Simulation summary

formula; method; remark; result
In0.9375Al0.0625As0.875Sb0.125/In0.5Al0.5As0.9375Sb0.0625 on GaSb(001); HSE06 + SOC; -; "ΔEc (second layer relative to the first layer) 0.492 eV; ΔEv (first layer relative to the second layer) 0.142 eV; calculated energy gap of the first layer 0.250 eV; calculated energy gap of the second layer 0.884 eV"
Zn₀.₅₆₂₅Mg₀.₄₃₇₅S₀.₆₈₇₅Se₀.₃₁₂₅/Ge heterostructure on a (110) Ge substrate; HSE06 + SOC; this method failed a lab check: barrier for electrons; ΔEc (second layer relative to the first layer) -0.145 eV
Al₀.₄₃₇₅Ga₀.₅₆₂₅N/In₀.₁₈₇₅Al₀.₈₁₂₅N heterostructure on a (0001) GaN substrate; HSE06 + SOC; -; "ΔEc (second layer relative to the first layer) -0.211 eV; calculated energy gap of the first layer 4.00 eV"
Si/Si₀.₉₃₇₅Sn₀.₀₆₂₅ heterostructure on a (001) Si substrate; HSE06 + SOC; -; "ΔEc (second layer relative to the first layer) -0.0196 eV; ΔEv (first layer relative to the second layer) -0.257 eV; calculated energy gap of the first layer 1.12 eV; calculated energy gap of the second layer 0.846 eV"
Al0.1875Ga0.8125N/GaN on Al0.1875Ga0.8125N(10−10); HSE06 + SOC; -; "ΔEc (second layer relative to the first layer) -0.186 eV; calculated energy gap of the first layer 3.62 eV; calculated energy gap of the second layer 3.29 eV"
InP/In₀.₅Ga₀.₅As heterostructure on a (110) InP substrate; HSE06 + SOC; -; "ΔEc (second layer relative to the first layer) -0.295 eV; ΔEv (first layer relative to the second layer) -0.446 eV; calculated energy gap of the first layer 1.38 eV; calculated energy gap of the second layer 0.644 eV"
In0.4375Al0.5625As0.6875Sb0.3125/In0.4375Al0.5625As0.3125Sb0.6875 on InAs(001); HSE06 + SOC; -; "ΔEc (second layer relative to the first layer) 0.302 eV; ΔEv (first layer relative to the second layer) -0.248 eV; calculated energy gap of the first layer 1.03 eV; calculated energy gap of the second layer 1.08 eV"
Al₀.₅₆₂₅Ga₀.₄₃₇₅As₀.₈₁₂₅Sb₀.₁₈₇₅/GaAs heterostructure on a (001) GaAs substrate; HSE06 + SOC; -; "ΔEc (second layer relative to the first layer) -0.254 eV; ΔEv (first layer relative to the second layer) -0.00295 eV; calculated energy gap of the first layer 1.56 eV; calculated energy gap of the second layer 1.30 eV"
AlAs0.5625Sb0.4375/AlSb on In0.875Ga0.125As(001); HSE06 + SOC; -; "ΔEc (second layer relative to the first layer) 0.297 eV; ΔEv (first layer relative to the second layer) -0.331 eV; calculated energy gap of the first layer 1.37 eV; calculated energy gap of the second layer 1.33 eV"
ZnSe/Zn₀.₈₁₂₅Mg₀.₁₈₇₅Se heterostructure on a (001) ZnSe substrate; HSE06 + SOC; -; "ΔEc (second layer relative to the first layer) 0.0323 eV; ΔEv (first layer relative to the second layer) 0.134 eV; calculated energy gap of the first layer 2.32 eV; calculated energy gap of the second layer 2.49 eV"
InAs0.875P0.125/InAs0.125P0.875 on InAs(001); HSE06 + SOC; -; "ΔEc (second layer relative to the first layer) 0.348 eV; ΔEv (first layer relative to the second layer) 0.172 eV; calculated energy gap of the first layer 0.382 eV; calculated energy gap of the second layer 0.902 eV"
AgNbO3/CaHfO3 on CaHfO3(001); a dielectric-dependent hybrid + SOC; this method failed a lab check: barrier for electrons; ΔEc (second layer relative to the first layer) 3.23 eV
In₀.₃₇₅Ga₀.₆₂₅As/InP heterostructure on a (001) In₀.₃₇₅Ga₀.₆₂₅As substrate; HSE06 + SOC; -; "ΔEc (second layer relative to the first layer) 0.258 eV; ΔEv (first layer relative to the second layer) 0.403 eV; calculated energy gap of the first layer 0.743 eV; calculated energy gap of the second layer 1.40 eV"
β-Al₀.₇₅In₀.₂₅GaO₃/β-Al₁.₂₅In₀.₂₅Ga₀.₅O₃ heterostructure on a (010) β-Al₁.₂₅In₀.₂₅Ga₀.₅O₃ substrate; a dielectric-dependent hybrid + SOC; -; "ΔEc (second layer relative to the first layer) 0.243 eV; calculated energy gap of the first layer 5.62 eV; calculated energy gap of the second layer 6.03 eV"
AlAs₀.₂₅Sb₀.₇₅/GaSb heterostructure on a (001) GaSb substrate; HSE06 + SOC; -; "ΔEc (second layer relative to the first layer) -0.249 eV; ΔEv (first layer relative to the second layer) -0.542 eV; calculated energy gap of the first layer 1.38 eV; calculated energy gap of the second layer 0.589 eV"
GaSb/In₀.₄₃₇₅Ga₀.₅₆₂₅As₀.₅₆₂₅Sb₀.₄₃₇₅ heterostructure on a (001) GaSb substrate; HSE06 + SOC; -; "ΔEc (second layer relative to the first layer) -0.563 eV; ΔEv (first layer relative to the second layer) 0.221 eV; calculated energy gap of the first layer 0.589 eV; calculated energy gap of the second layer 0.247 eV"
Al₀.₃₇₅Ga₀.₆₂₅As₀.₂₅Sb₀.₇₅/Al₀.₃₁₂₅Ga₀.₆₈₇₅Sb heterostructure on a (001) AlSb substrate; HSE06 + SOC; -; "ΔEc (second layer relative to the first layer) 0.216 eV; ΔEv (first layer relative to the second layer) -0.0437 eV; calculated energy gap of the first layer 0.707 eV; calculated energy gap of the second layer 0.880 eV"
GaP/GaAs0.8125P0.1875 on GaP(001); HSE06 + SOC; -; "ΔEc (second layer relative to the first layer) -0.00788 eV; ΔEv (first layer relative to the second layer) -0.613 eV; calculated energy gap of the first layer 2.22 eV; calculated energy gap of the second layer 1.60 eV"
Al₀.₅Ga₀.₅As₀.₁₈₇₅Sb₀.₈₁₂₅/GaSb heterostructure on a (001) GaSb substrate; HSE06 + SOC; -; "ΔEc (second layer relative to the first layer) -0.251 eV; ΔEv (first layer relative to the second layer) -0.281 eV; calculated energy gap of the first layer 1.12 eV; calculated energy gap of the second layer 0.589 eV"
Si/Si0.84375Ge0.15625 on Si0.3125Ge0.6875(001); HSE06 + SOC; -; "ΔEc (second layer relative to the first layer) 0.125 eV; ΔEv (first layer relative to the second layer) -0.0728 eV; calculated energy gap of the first layer 0.669 eV; calculated energy gap of the second layer 0.721 eV"
In₀.₈₇₅Al₀.₁₂₅As₀.₄₃₇₅Sb₀.₅₆₂₅/In₀.₃₁₂₅Ga₀.₆₈₇₅Sb heterostructure on a (110) In₀.₃₁₂₅Ga₀.₆₈₇₅Sb substrate; HSE06 + SOC; -; "ΔEc (second layer relative to the first layer) 0.267 eV; ΔEv (first layer relative to the second layer) -0.230 eV; calculated energy gap of the first layer 0.248 eV; calculated energy gap of the second layer 0.285 eV"
Sr0.5Ca0.5SnO3/YGa0.25In0.75O3 on PbSnO3(001); a dielectric-dependent hybrid + SOC; this method failed a lab check: barrier for electrons; ΔEc (second layer relative to the first layer) 1.32 eV
InAs0.4375P0.5625/InP on InP(001); HSE06 + SOC; -; "ΔEc (second layer relative to the first layer) 0.199 eV; ΔEv (first layer relative to the second layer) 0.289 eV; calculated energy gap of the first layer 0.896 eV; calculated energy gap of the second layer 1.38 eV"
In₀.₃₇₅Ga₀.₆₂₅As/In₀.₅₆₂₅Ga₀.₄₃₇₅As heterostructure on a (001) In₀.₃₇₅Ga₀.₆₂₅As substrate; HSE06 + SOC; -; "ΔEc (second layer relative to the first layer) -0.0530 eV; ΔEv (first layer relative to the second layer) -0.0611 eV; calculated energy gap of the first layer 0.743 eV; calculated energy gap of the second layer 0.629 eV"
KTaO₃/KTa₀.₅Nb₀.₅O₃ heterostructure on a (001) NdScO₃ substrate; a dielectric-dependent hybrid + SOC; this method failed a lab check: barrier for electrons; ΔEc (second layer relative to the first layer) -0.369 eV
La₀.₅Bi₀.₅Al₀.₇₅Sc₀.₂₅O₃/Ba₀.₅Sr₀.₅TiO₃ heterostructure on a (001) SrTiO₃ substrate; a dielectric-dependent hybrid + SOC; this method failed a lab check: barrier for electrons; ΔEc (second layer relative to the first layer) -1.14 eV
Ge/Si₀.₀₃₁₂₅Ge₀.₉₆₈₇₅ heterostructure on a (001) Si₀.₀₃Ge₀.₉₇ substrate; HSE06 + SOC; -; "ΔEc (second layer relative to the first layer) -0.00243 eV; ΔEv (first layer relative to the second layer) 0.0303 eV; calculated energy gap of the first layer 0.715 eV; calculated energy gap of the second layer 0.742 eV"
Si0.25Ge0.75/Si0.46875Ge0.53125 on Si(110); HSE06 + SOC; -; "ΔEc (second layer relative to the first layer) -0.00248 eV; ΔEv (first layer relative to the second layer) 0.238 eV; calculated energy gap of the first layer 0.428 eV; calculated energy gap of the second layer 0.663 eV"
MgS/Hg₀.₆₂₅Mg₀.₃₇₅S heterostructure on a (001) ZnSe substrate; HSE06 + SOC; -; "ΔEc (second layer relative to the first layer) -1.84 eV; ΔEv (first layer relative to the second layer) -1.17 eV; calculated energy gap of the first layer 4.54 eV; calculated energy gap of the second layer 1.53 eV"
Al0.125Ga0.875As0.6875P0.3125/GaAs0.5P0.5 on GaAs(001); HSE06 + SOC; -; "ΔEc (second layer relative to the first layer) 0.0523 eV; ΔEv (first layer relative to the second layer) -0.0113 eV; calculated energy gap of the first layer 1.69 eV; calculated energy gap of the second layer 1.73 eV"
In₀.₃₁₂₅Ga₀.₆₈₇₅As/Al₀.₅Ga₀.₅As₀.₇₅Sb₀.₂₅ heterostructure on a (001) GaAs substrate; HSE06 + SOC; -; "ΔEc (second layer relative to the first layer) 0.590 eV; ΔEv (first layer relative to the second layer) -0.0238 eV; calculated energy gap of the first layer 0.878 eV; calculated energy gap of the second layer 1.44 eV"
GaAs/In₀.₃₇₅Al₀.₀₆₂₅Ga₀.₅₆₂₅As₀.₆₂₅P₀.₃₇₅ heterostructure on a (001) GaAs substrate; HSE06 + SOC; -; "ΔEc (second layer relative to the first layer) -0.0355 eV; ΔEv (first layer relative to the second layer) 0.0979 eV; calculated energy gap of the first layer 1.30 eV; calculated energy gap of the second layer 1.37 eV"